First-principles data

diamond (C), Pd(C) defect, defect charge +1, spin magnetic moment 1 μB
functional: HSE06 (partly with r2SCAN force constants) + T-matrix
remark: not checked against measurements; leaves out scattering by the defect's spin or reorientation; rough, as its spin state depends on the k-points
lowest resonant phonon-scattering frequency, sharp or broad, from the scattering phase shifts: 4.4 THz

beta-SiC, Li(C) defect, relaxed off-site Li, interstitial–vacancy-like configuration, defect charge +3
functional: HSE06 (partly with r2SCAN force constants) + T-matrix
remark: not checked against measurements; the defect's scattering is probably a little low; a charged defect's resonance can depend on the cell's size; from a small supercell, whose images affect the defect strongly
lowest resonant phonon-scattering frequency, sharp or broad, from the scattering phase shifts: 5.5 THz

ZnTe (F-43m), Sn on Zn's site, neutral, Sn relaxed off the site, like an interstitial beside a vacancy
functional: HSE06 (partly with r2SCAN force constants) + T-matrix
remark: not checked against measurements
lowest resonant phonon-scattering frequency, sharp or broad, from the scattering phase shifts: 1.4 THz

beta-Si3N4, Ga(Si) defect, in the q = -1 charge state
functional: PBEsol (partly with r2SCAN force constants) + T-matrix
remark: not checked against measurements; the defect's scattering is probably a little low; a charged defect's resonance can depend on the cell's size; this method makes the pure crystal's conductivity far too high
lowest resonant phonon-scattering frequency, sharp or broad, from the scattering phase shifts: 5.0 THz